DFT results

La4HfTi3O14 (R-3m), -2.4% biaxial strain in the (0001) plane by DFT (PBE) → direction-averaged hole mass mh (harmonic mean) 0.669 m0, strain-induced change in total energy 16.48 meV per atom, avg. in-plane stress (+ = tension) -8.295 GPa
AlB2P2Sb (P3m1) by GW (G₀W₀@LDA) → computed band-gap energy 1.06 eV